{"formula": "La₄BiO₉S₃H", "sg": "No. 6", "xc": "HSE06 with spin-orbit coupling", "α_R (CBM, HSE06) [eV Å]": 1.73, "single-axis share of the spin texture at the conduction band minimum in HSE06 [%]": 98, "overall proportion of CBM spin polarization along one axis from HSE06 [%]": 97, "valence-band-edge valley splitting calculated with HSE06 [meV]": 0.000, "HSE06 lowest direct band gap minus fundamental band gap, both including spin–orbit coupling [eV]": 0.00}